{"compound": "near-interface V_Ge in a SiO2/Si0.75Ge0.25(001) stack (Si0.75Ge0.25 strained to the Si lattice)", "system": "2.1 Å into Si0.75Ge0.25 from interface no. 1, site having 1 Ge and 3 Si atoms as bonding partners", "method": "r2SCAN", "remark": "one site in one model; the defect moves or rebonds away from this site; includes a wider rearrangement of the stack; its rebonding leaves an atom further out short of a bond; the same calculation in HSE06 missed its lab check", "disproportionation energy U_eff for 2 D^q → D^(q+1) + D^(q−1), q = 0 [eV]": 0.55, "disproportionation energy U_eff for 2 D^q → D^(q+1) + D^(q−1), q = -1 [eV]": 0.67}
{"compound": "c-Si", "system": "Al_Si-Pt_Si pair, ground-state configuration in each charge state", "method": "r2SCAN", "remark": "the spin is unsure", "lowest principal elastic dipole moment at charge -1 and EF = Ev (positive sign: defect expands the lattice) [eV]": -5.4, "median eigenvalue of Pij for q = -1 and EF = Ev (positive = lattice expansion) [eV]": -3.0, "maximum principal elastic dipole, charge -1, EF − E_VBM = 0 (positive for expansion) [eV]": 12.4}
{"compound": "amorphous InGaZnO4 with 6.9 OH groups/nm²", "system": "Cl atom (in BClHO; bonded to B; accepting an H bond from O) of the adsorbed product of the step O-BCl2* + H2O → O-BCl(OH)* + HCl (earlier: BCl3 binds at O-H and loses Cl as HCl), surface concentration Γ = 0.86 nm⁻²", "method": "r2SCAN on r2SCAN+rVV10 geometries", "remark": "one small patch, and a learned potential made the glass; the surface is metastable, as it has a lower form; the product may have lower forms", "Bader charge on Cl in the ground state [e]": -0.74, "Bader atomic charge q(Cl) in the core-hole final state, hole charge counted [e]": 0.04, "number of electrons gained by the adsorbate on core-hole formation from Bader analysis, which overestimates the charge transfer": 0.17}
{"compound": "the reaction Ir(EtCp)(chd)* → Ir(cyclo[C(CH2CH2)CHCHCHCH])(chd)* + H* on Ir(100)", "system": "chd: 1,3-cyclohexadiene", "method": "r2SCAN+rVV10//rev-vdW-DF2", "remark": "the same calculation in rev-vdW-DF2 missed its lab check", "transition-state energy referenced to the vapor-phase reactant [eV]": -1.50}